Calculated properties

C6O3N6 [P63/m, hexagonal], (10-11)-oriented surface
functional: r²SCAN+rVV10
surface energy: 0.10 J/m²

InKSb4 [Pnma, orthorhombic], (101)-oriented surface
functional: r²SCAN+rVV10
surface energy: 0.55 J/m²

Co5Fe4 [I4/mmm, tetragonal], (107)-oriented surface
functional: r²SCAN
surface energy: 2.83 J/m²

NiZr2S4 [C2/m], (100) surface
functional: r²SCAN
surface energy: 0.41 J/m²

Ir2YSi [P63/mmc, hexagonal], (10-12)-oriented surface
functional: r²SCAN+rVV10
surface energy: 2.20 J/m²

W8TiBa7O32 [P1, triclinic], (011)-oriented surface
functional: r²SCAN
remark: may be polar
surface energy: 0.53 J/m²

Ti3Zr12HfBa16O48 [I4mm, tetragonal], (110)-oriented surface
functional: r²SCAN
surface energy: 1.16 J/m²

AcN [P63mc, hexagonal], (21-30)-oriented surface
functional: r²SCAN+rVV10
surface energy: 0.90 J/m²

chalcopyrite CaGeN2, (301)-oriented surface
functional: r²SCAN+rVV10
remark: may be polar
surface energy: 1.86 J/m²

ordered GeTe0.5Se0.5 [R-3m, rhombohedral], (10-14)-oriented surface
functional: r²SCAN
surface energy: 0.14 J/m²

sulvanite-type TaCu3Te4, (311)-oriented surface
functional: r²SCAN+rVV10
remark: may be polar
surface energy: 0.72 J/m²

SnTi7Mg16O32 [C2, monoclinic], (10-1)-oriented surface
functional: r²SCAN
surface energy: 2.05 J/m²

RuGaO4 [P2/c, monoclinic], (11-1)-oriented surface
functional: r²SCAN
surface energy: 1.05 J/m²

Co2CeGe2 [I4/mmm, tetragonal], (102)-oriented surface
functional: r²SCAN
surface energy: 1.51 J/m²

N2SeS2O2 [C2/c, monoclinic], (110)-oriented surface
functional: r²SCAN+rVV10
surface energy: 0.17 J/m²

Ga3ReN20O56 [P1, triclinic], (-111)-oriented surface
functional: r²SCAN+rVV10
remark: perhaps lowered by a distortion
surface energy: 0.49 J/m²

Sr3WO6 [R-3], (10-11) surface
functional: r²SCAN+rVV10
surface energy: 1.12 J/m²

Cu3Pd4Si [I4/mmm, tetragonal], (101)-oriented surface
functional: r²SCAN
surface energy: 1.63 J/m²

MnGa3(NO2)4(NO3)16 [P1], (100) surface
functional: r²SCAN+rVV10
remark: perhaps lowered by a distortion
surface energy: 0.20 J/m²

Sn3Ni20B6 [Fm-3m, cubic], (311)-oriented surface, NM calculation
functional: RPBE
surface energy: 1.65 J/m²

W2Mo3Si3 [Ibam], (310) surface
functional: r²SCAN
surface energy: 2.71 J/m²

Ca2AuN [Cmcm], (001) surface
functional: r²SCAN
surface energy: 0.67 J/m²

zircon-type VScO4 [I41/amd, tetragonal], (110)-oriented surface
functional: r²SCAN
surface energy: 0.85 J/m²

BiSc3S6 [P21/m], (100) surface
functional: r²SCAN+rVV10
surface energy: 0.64 J/m²